When ABC-type thermal ALD of Rh on Rh(111) (A = RhH(CO)4, B = CH3CH2I, C = H2) (doses: 10 Pa for 2 s then 100 Pa for 10 s then 100 Pa for 10 s, with 5 s purges) is calculated with a mean-field microkinetic model on r²SCAN+rVV10//rev-vdW-DF2 (worse than guessing on published processes) (remark: this model missed its lab check; the model has no sink for the precursor's carbon, so any that stays limits growth; the slab's lower magnetic state isn't used; unlimited, CVD-like growth from an endless supply of gas), the net areal density of Rh atoms added per cycle at 400 °C is 140000 atoms/nm².